DFT results

MgZn$_{7}$S$_{5}$Se$_{3}$ (P3m1), P at the S position (P$_{S}$) (site 5 of 5), 1 out of 15 | DFT-PBEsol (remark: doubtful) | net spin moment of the cell: 0.452 μB | largest spin moment on one atom: 0.080 μB
Ba$_{3}$Hf$_{2}$MnO$_{9}$ (P-3m1), neutral Li at an interstitial site (Li$_{i}$), cell size N$_{atoms}$ = 30 | BLYP | net spin moment of the cell: 6.903 μB | largest spin moment on one atom: 3.500 μB
CuSiO$_{3}$ (Pmma), Pd at the Cu position (Pd$_{Cu}$), 1 out of 6 | r2SCAN+rVV10 (remark: not the ground state) | net spin moment of the cell: 5 μB | largest spin moment on one atom: 0.728 μB
La2W2O9 (P-1), Gd substituting for La (site 1 of 2), 1 in 4 | DFT-r2SCAN | net spin moment of the cell: 7 μB | largest spin moment on one atom: 6.753 μB
Ru$_{3}$Co$_{6}$Cu$_{5}$ (P3m1), Ag at the Ru position (Ag$_{Ru}$) (site 2 of 3), Ag doping level: 11.1% | DFT-PBEsol (remark: doubtful: the cells may be in different spin or electronic states, so their differences needn't come from the stated change) | net spin moment of the cell: 23.7 μB
Fe$_{3}$O$_{4}$ (I4$_{1}$/amd), Sn at the Fe position (Sn$_{Fe}$) (4-fold site), 1 out of 12 | DFT-HSE06 | net spin moment of the cell: 50 μB | largest spin moment on one atom: 4.020 μB
Na$_{2}$MnTeO$_{6}$ (R3), Fe at the Mn position (Fe$_{Mn}$), 1 out of 4 | DFT-r2SCAN (remark: doubtful) | net spin moment of the cell: 13 μB | largest spin moment on one atom: 3.416 μB
Na$_{2}$PbMnCl$_{6}$ (R3), Au at the Mn position (Au$_{Mn}$), 1 out of 4 | DFT-PBEsol (remark: doubtful: the moment doesn't fit the electron count, so bands are partly filled on this k-mesh) | net spin moment of the cell: 14.64 μB | largest spin moment on one atom: 4.366 μB
MgCdSe$_{2}$ (P-4m2), Bi at the Se position (Bi$_{Se}$), 1 out of 16 | WC | net spin moment of the cell: 1 μB | largest spin moment on one atom: 0.452 μB
Ca3Al3Si2TaO14 (P321), neutral Ca vacancy, 46-atom cell | AM05 | net spin moment of the cell: 1.996 μB | largest spin moment on one atom: 0.365 μB
Pb$_{3}$CdSe$_{3}$Te (R3m), neutral Pb-on-Te antisite (Pb$_{Te}$), cell size N$_{atoms}$ = 32 | TASK | net spin moment of the cell: 1.992 μB | largest spin moment on one atom: 0.455 μB
Al7P2As3Sb2 (R3m), neutral Al interstitial, 56-atom cell | rMS-RPBEl (remark: doubtful) | net spin moment of the cell: 0.333 μB | largest spin moment on one atom: 0.038 μB